formula; case; theory; remark; result
α-Ga₂O₃ (R-3c) doped with Ta on 3.12% of the Ga sites (1.3×10²¹ cm⁻³); periodic array of neutral dopants, at the undoped r2SCAN lattice, site symmetry 1; r²SCAN; "the same calculation in HSE06 missed its lab check; another form is close in energy, and other methods may prefer it"; spin-orbit correction to the optical effective mass m*_opt in a rigid-band model of the pristine host at equal electron density 0.0 %
C-doped GaSb (F-43m, 5.5×10²⁰ cm⁻³, 3.12% of Sb sites substituted); neutral dopants in a periodic supercell, undoped r2SCAN+rVV10 lattice parameters; r²SCAN; the same calculation in HSE06 missed its lab check; spin-orbit-induced change in the Drude effective mass of the dopant-free host with the same number of holes in rigid bands 27 %